First-principles data

crystal & symmetry & theory & result \\
\hline
K3H5P4O14 & C2/c & HSE06 & calculated least direct gap 7.39 eV \\
NaCaInSb$_2$ & Cmc2$_1$ & HSE06 & calculated least direct gap 0.51 eV; density 4.80 g/cm³ \\
Ba3SrTa2O9 & P63/m & HSE06 & calculated least direct gap 5.74 eV \\
CsTiCl$_3$ & P-6m2 & PBE & calculated least direct gap 0.38 eV \\
HfS$_2$ & Fd-3m & r²SCAN+rVV10 & calculated least direct gap 0.85 eV \\
ScAlNb$_2$N$_4$ & P-3m1 & HSE06 & calculated least direct gap 1.01 eV \\
Nb3Ir3As4 & R3m & r2SCAN & calculated least direct gap 0.63 eV \\
In$_2$SiF$_6$ & P-3m1 & HSE06 & calculated least direct gap 4.92 eV; calculated band gap with spin-orbit coupling 4.69 eV \\
SrAl2P2 & P63/mmc & HSE06 & calculated least direct gap 2.04 eV \\
Li$_3$Sc(BO$_3$)$_2$ & P1 & r2SCAN & calculated least direct gap 5.28 eV \\
LiSbS$_2$ & R-3m & HSE06 & calculated least direct gap 1.51 eV \\
SrGa$_2$Cl$_8$ & I-4 & HSE06 & calculated least direct gap 5.58 eV \\